With r²SCAN+U, we obtain for ZnLi2SiO4 in I-4 a total magnetic moment per atom of 0.0 μB per atom.
Calculations on MgZn2-type Pb2K with r2SCAN yield a total magnetic moment per atom of 0.0 μB per atom.
With r²SCAN+rVV10, we obtain for KCaBi intermetallic in P4/nmm a total magnetic moment per atom of 0.0 μB per atom.
Calculations on LiGdPb intermetallic in P63mc with r2SCAN yield a total magnetic moment per atom of 0.0 μB per atom.
With r2SCAN, we obtain for Tl2SiCl6 in Fm-3m a total magnetic moment per atom of 0.0 μB per atom.
Calculations on the cobalt fluoride CoF3 in R-3c with r²SCAN+rVV10 yield a total magnetic moment per atom of 0.0 μB per atom.
With r²SCAN+U, we obtain for Mg2FeWO6 in R32 (remark: the magnetic order is undecided) a total magnetic moment per atom of 0.4 μB per atom.
Calculations on SrBe2P2 in I4/mcm with HSEsol yield a total magnetic moment per atom of 0.0 μB per atom.